Simulation summary

compound  symmetry  method  density ρ [g cm⁻³]  energy above the lowest-energy combination of other phases [meV per atom]  E_coh per atom [eV/atom]
ordered GaSb0.25As0.75  I-42m, no. 121  r²SCAN+rVV10  5.43  19  3.38